First-principles data

Formula	Space group	System	Method	Mean atomic volume [Å³ per atom]
Ti2TaSn	P42/mmc	+2% biaxial strain in the (001) plane	HSE	18.4
trigonal V2MoO6	P-31m	+1.2% (0001) biaxial strain	GGA-PBEsol	10.1